{"formula": "Mg3 Mn1 N3", "sg": "Cmcm, #63", "case": "neutral nitrogen-site vacancy (5-fold site), 28-atom cell, μi = μi(pure element)", "xc": "HSE06", "energy of formation [eV]": 2.0}
{"formula": "Co1 Cu4 Ni5(110) surface", "sg": "P4/mmm, #123", "case": "t_film = 3.5 Å", "xc": "PBEsol", "workfunction [eV]": 5.0}